First-principles data

1. SrPt2Al2 (I4/mmm): r2SCAN, for the best-conducting or the mean polarisation energy of the first plasmon for the polarisation of highest conductivity or averaged over polarisations 13.86 eV
2. LiMg2Ga2 (P4/mbm): r2SCAN, for the best-conducting or the mean polarisation energy of the first plasmon for the polarisation of highest conductivity or averaged over polarisations 12.39 eV
3. MgPtCd2 (Fm-3m): r2SCAN, for the best-conducting or the mean polarisation energy of the first plasmon for the polarisation of highest conductivity or averaged over polarisations 2.15 eV
4. BaMg2Al3 (P6/mmm), wavelength: 250, thickness: 10: PBEsol, for the best-conducting or the mean polarisation (remark: above a zero of ε1 at 1.26 eV that is too damped to count) energy of the first plasmon for the polarisation of highest conductivity or averaged over polarisations 11.04 eV
5. AgO (P42/mmc), wavelength: 633, thickness: 200: PBEsol, for the best-conducting or the mean polarisation energy of the first plasmon for the polarisation of highest conductivity or averaged over polarisations 1.58 eV
6. BaBiPo3 (P4/nmm): r2SCAN, for the best-conducting or the mean polarisation (remark: above a zero of ε1 at 3.69 eV that is too damped to count) energy of the first plasmon for the polarisation of highest conductivity or averaged over polarisations 12.45 eV
7. Ca3Ni4In4 (I-43m), wavelength: 633, thickness: 10: r2SCAN, for the best-conducting or the mean polarisation energy of the first plasmon for the polarisation of highest conductivity or averaged over polarisations 11.75 eV
8. MgTaN2 (I4_1/amd): r2SCAN, for the best-conducting or the mean polarisation energy of the first plasmon for the polarisation of highest conductivity or averaged over polarisations 2.40 eV
9. BaPd2P2 (I4/mmm): r2SCAN+rVV10, for the best-conducting or the mean polarisation (remark: above a zero of ε1 at 2.58 eV that is too damped to count) energy of the first plasmon for the polarisation of highest conductivity or averaged over polarisations 13.64 eV
10. Hf4In3C2Cl2 (P-3m1), wavelength: 633, thickness: 10: r2SCAN+rVV10, for the best-conducting or the mean polarisation energy of the first plasmon for the polarisation of highest conductivity or averaged over polarisations 11.96 eV
11. SnTa2MoS6 (P-6m2), wavelength: 633, thickness: 10: r2SCAN, for the best-conducting or the mean polarisation energy of the first plasmon for the polarisation of highest conductivity or averaged over polarisations 1.37 eV
12. SrCaTl (Pnma), wavelength: 300, thickness: 10: PBEsol, for the best-conducting or the mean polarisation (remark: above a zero of ε1 at 0.75 eV that is too damped to count) energy of the first plasmon for the polarisation of highest conductivity or averaged over polarisations 9.48 eV
13. CaAuZnP2 (P3m1), wavelength: 633, thickness: 10: PBEsol, for the best-conducting or the mean polarisation energy of the first plasmon for the polarisation of highest conductivity or averaged over polarisations 15.26 eV
14. CaPt2Si2 (I4/mmm): r2SCAN, for the best-conducting or the mean polarisation energy of the first plasmon for the polarisation of highest conductivity or averaged over polarisations 18.24 eV
15. TlSb (Fm-3m), wavelength: 633, thickness: 10: PBEsol, for the best-conducting or the mean polarisation energy of the first plasmon for the polarisation of highest conductivity or averaged over polarisations 12.55 eV
16. CaThNi8B2 (P6/mmm): r2SCAN, for the best-conducting or the mean polarisation energy of the first plasmon for the polarisation of highest conductivity or averaged over polarisations 9.29 eV
17. Ca2Al3Si (R-3m), wavelength: 633, thickness: 10: PBEsol, for the best-conducting or the mean polarisation energy of the first plasmon for the polarisation of highest conductivity or averaged over polarisations 13.44 eV
18. IrSn4 (Ccce): r2SCAN, for the best-conducting or the mean polarisation energy of the first plasmon for the polarisation of highest conductivity or averaged over polarisations 15.07 eV
19. AgTi2Si2N5 (P-3m1): r2SCAN+rVV10, for the best-conducting or the mean polarisation energy of the first plasmon for the polarisation of highest conductivity or averaged over polarisations 15.46 eV
20. BaSrMg2Rh (Pmmn): r2SCAN, for the best-conducting or the mean polarisation energy of the first plasmon for the polarisation of highest conductivity or averaged over polarisations 6.80 eV
21. CaIn2 (P6_3/mmc): r2SCAN, for the best-conducting or the mean polarisation energy of the first plasmon for the polarisation of highest conductivity or averaged over polarisations 11.53 eV
22. ScBr2 (P-3m1), wavelength: 633, thickness: 10: r2SCAN+rVV10, for the best-conducting or the mean polarisation energy of the first plasmon for the polarisation of highest conductivity or averaged over polarisations 2.01 eV
23. CaIn5N2 (P-3m1), wavelength: 633, thickness: 10: r2SCAN+rVV10, for the best-conducting or the mean polarisation (remark: above a zero of ε1 at 1.20 eV that is too damped to count) energy of the first plasmon for the polarisation of highest conductivity or averaged over polarisations 12.42 eV
24. Mg7Mo5Rh8 (P4/mmm): r2SCAN, for the best-conducting or the mean polarisation (remark: above a zero of ε1 at 9.11 eV that is too damped to count) energy of the first plasmon for the polarisation of highest conductivity or averaged over polarisations 15.45 eV
25. MgAlGe (P4/nmm): r2SCAN, for the best-conducting or the mean polarisation energy of the first plasmon for the polarisation of highest conductivity or averaged over polarisations 15.07 eV
26. YBC (Cmcm): r2SCAN, for the best-conducting or the mean polarisation (remark: above a zero of ε1 at 2.71 eV that is too damped to count) energy of the first plasmon for the polarisation of highest conductivity or averaged over polarisations 17.44 eV
27. hexagonal TaSi2: r2SCAN+rVV10, for the best-conducting or the mean polarisation (remark: above a zero of ε1 at 0.86 eV that is too damped to count) energy of the first plasmon for the polarisation of highest conductivity or averaged over polarisations 21.25 eV
28. Lu2Te (R-3m): r2SCAN+rVV10, for the best-conducting or the mean polarisation energy of the first plasmon for the polarisation of highest conductivity or averaged over polarisations 13.22 eV
29. Cd7Sb2 (R-3m): r2SCAN+rVV10, for the best-conducting or the mean polarisation energy of the first plasmon for the polarisation of highest conductivity or averaged over polarisations 8.81 eV
30. YCCl (C2/m): r2SCAN+rVV10, for the best-conducting or the mean polarisation energy of the first plasmon for the polarisation of highest conductivity or averaged over polarisations 2.55 eV
31. Li2MgGa3 (I4_1/amd): r2SCAN, for the best-conducting or the mean polarisation energy of the first plasmon for the polarisation of highest conductivity or averaged over polarisations 13.07 eV
32. TaRhP2 (P6_3/mmc), wavelength: 633, thickness: 10: r2SCAN, for the best-conducting or the mean polarisation energy of the first plasmon for the polarisation of highest conductivity or averaged over polarisations 21.90 eV